DFT-PBEsol predicts that CuIn4Ir [P4/mmm] (remark: doubtful) has an alloy formation enthalpy from the Fm-3m parent compounds IrIn2 and CuIn2 of -7.821 meV/atom.